DFT results

Compound  Functional  Remark  ΔE_rxn (species adsorbed separately) [eV]
RuH(PF2)(PF3)* dissociation into RuH(PF3)* and PF2* on Ru(0001)  optB88-vdW//rev-vdW-DF2  this method puts whole depositions too far uphill; a bond is so stretched that an adsorbate may be little more than its pieces; a ligand is bound by another atom than usual  -0.04